First-principles data

* protactinium iron phosphide PaFe$_{2}$P$_{2}$ [I4/mmm]: r2SCAN shear modulus μ 138 GPa, tensile modulus 341 GPa
* V2CN [P4/mmm], no spin: r2SCAN shear modulus μ 212 GPa, tensile modulus 524 GPa
* cobalt manganese oxide CoMnO$_{3}$ [C2/m]: PBE+U magnetic moment 0.00 Bohr magnetons per atom [experiment: CoMnO3 (ilmenite, R-3): saturation moment per atom 0.144 μB (extrapolated to 0 K and infinite field)]
* Cl$_{4}$Hg$_{3}$MnTe$_{2}$ [C2/m]: r2SCAN+rVV10 density ρ 6.26 g cm⁻³, signed distance to the hull of all other phases (positive above) 22 meV per atom, cohesion energy 2.46 eV per atom
* lithium silicide Li$_{3}$Si [Fm$\bar{3}$m]: PBE density ρ 1.40 g cm⁻³, cohesion energy 2.56 eV per atom, Fermi-level density of states 0.34 per eV per atom
* barium chromium nitride Ba$_{2}$Cr$_{2}$N$_{5}$ [C2/c]: r2SCAN formation energy per atom -0.90 eV per atom
* molybdenum sulfide MoS$_{2}$ [P$\bar{3}$m1]: PBE formation energy per atom -0.61 eV per atom [experiment: MoS2 (P63/mmc): formation enthalpy -64.96 kcal/mol]
* tungsten beryllium silicide WBeSi [Cmcm]: r2SCAN calculated energy band gap 0.00 eV
* hexagonal O6 Si1 Sr1 Te1 [P6₃22, #182]: r2SCAN volume 12.8 A^3/atom
* K2ThCl6 [I4/m]: r2SCAN+rVV10 magnetic moment 0.00 Bohr magnetons per atom
* sodium magnesium indium telluride NaMg$_{3}$InTe$_{5}$ [C222$_{1}$]: DD-r2SCANH with spin-orbit coupling calculated energy band gap 2.95 eV
* NaPdZr2F11 [C2/m]: PBE formation energy per atom -3.10 eV per atom
* silver zinc oxide Ag$_{2}$ZnO$_{2}$ [C2/c]: HSE06 calculated minimum direct band gap 1.38 eV
* uranium manganese silicide UMn$_{2}$Si$_{2}$ [I4/mmm]: r2SCAN formation energy per atom -0.47 eV per atom
* cesium sodium antimonide CsNa$_{2}$Sb [Pmmn]: r2SCAN+rVV10 formation energy per atom -0.56 eV per atom
* Fe$_{5}$CoGa$_{2}$ intermetallic [P4/mmm]: r2SCAN calculated energy band gap 0.00 eV
* molybdenum hydride Mo$_{9}$H [I$\bar{4}$m2]: r2SCAN formation energy per atom 0.06 eV per atom
* lithium copper silicide LiCuSi [Cmcm]: r2SCAN volume 13.2 A^3/atom
* magnesium titanium nitride MgTi$_{6}$N$_{3}$ [R$\bar{3}$m]: r2SCAN volume 13.2 A^3/atom
* calcium titanium oxide Ca$_{2}$TiO$_{4}$ [Pnma], (010) face: r2SCAN ionisation energy 4.69 eV
* lithium chromium hydride Li$_{3}$CrH$_{5}$ [Cm]: r2SCAN volume 9.0 A^3/atom
* TlCoCl3 [P63/mmc]: r2SCAN+U+rVV10 current spin polarization along the optimal direction 0.0 %, largest altermagnetic band splitting 0.00 eV, average altermagnetic (AM) splitting of opposite-spin bands 0.000 eV, stabilization energy of the best altermagnetic state over the best non-altermagnetic state -0.6 meV per magnetic atom
* HfNTe [P4/nmm]: r2SCAN+rVV10 density ρ 8.22 g cm⁻³, signed distance to the hull of all other phases (positive above) 177 meV per atom, cohesion energy 5.89 eV per atom, Fermi-level density of states 0.25 per eV per atom
* thallium bismuth telluride TlBiTe$_{2}$ [R$\bar{3}$m]: PBE magnetic moment 0.00 Bohr magnetons per atom
* lutetium thorium hydride LuTh$_{2}$H$_{6}$ [I4/mmm]: r2SCAN+rVV10 formation energy per atom -0.64 eV per atom
* Ni$_{8}$O$_{48}$P$_{8}$Sr$_{13}$ [C2/m]: r2SCAN+U formation energy per atom -2.50 eV per atom
* Li2CoVO4 [R-3m]: r2SCAN magnetic moment 0.00 Bohr magnetons per atom
* ReMnB [Pnma]: PBE volume 10.3 A^3/atom
* ZrTi2BeN [Cmcm]: r2SCAN formation energy per atom -0.91 eV per atom
* BaMnFe4O8 [P-31m], element: Fe: PBEsol+U+V (U and V by linear response) maximum atomic moment m$_{max}$ within PBEsol+U+V 4.27 μ_B
* Ti2TaO6 [C2/m]: r2SCAN+U formation energy per atom -3.21 eV per atom
* cesium iron selenide CsFeSe$_{2}$ [C2/c], element: Fe: r2SCAN+rVV10, contact part contact contribution to the magnetic hyperfine field at the Fe site 12.6 T